{"formula": "Th2BiN2 (103)", "sg": "I4/mmm", "xc": "DFT (r2SCAN)", "work function [eV]": 3.17}
{"formula": "La8Ca3N9H2 (010)", "sg": "C2/m", "xc": "r2SCAN+rVV10", "work function [eV]": 2.24}
{"formula": "RuAcGe (110)", "sg": "I4_1md", "xc": "DFT (r2SCAN)", "work function [eV]": 3.46}
{"formula": "Ni2CaB2 (103)", "sg": "I4/mmm", "case": "ISPIN = 1", "xc": "DFT (r2SCAN)", "work function [eV]": 3.30}
{"formula": "Cu2LaCsSb2 (0001)", "sg": "P-3m1", "xc": "DFT (r2SCAN)", "work function [eV]": 0.98}
{"formula": "Sn2Ba (01-11)", "sg": "P-3m1", "xc": "DFT (PBE)", "work function [eV]": 3.62}
{"formula": "Li3Te2", "sg": "P4/nmm", "case": "(112) surface", "xc": "DFT (r2SCAN)", "work function [eV]": 4.78}
{"formula": "Al2Ag2Ba (112)", "sg": "I4/mmm", "xc": "DFT (PBE)", "work function [eV]": 3.20}